Simulation summary

DFT-r2SCAN run on orthorhombic SrZn5 [Pnma, no. 62] finished: formation enthalpy = -0.26 eV/atom
DFT-r2SCAN run on tetragonal Li5CuSn2 [I-42d, no. 122] finished: total magnetic moment per atom = 0.00 Bohr magnetons per atom
r2SCAN, from the optical spectrum run on rhombohedral Rh3Se8 [R-3, no. 148] finished: Drude plasma frequency = 2.36 eV
DFT-r2SCAN run on NaLiWO4 [Pnma] finished: total magnetic moment per atom = 0.00 Bohr magnetons per atom
r2SCAN with independent particles and HSE06's gap, at long wavelengths run on orthorhombic AgMoO2(AsO4) [Pnma, no. 62] finished: independent-particle birefringence Δn in the long-wavelength limit = 0.189, zero-frequency IPA refractive index n(0) = 2.05
r2SCAN+rVV10 run on LaBiO2Te [I4mm] finished: volume per atom = 21.0 A^3/atom
r2SCAN+D4 run on BiI3 [C2/m] finished: electron effective mass = 0.53 mₑ
DFT-r2SCAN run on rhombohedral NaSnS2 [R-3m, no. 166] finished: formation enthalpy = -0.81 eV/atom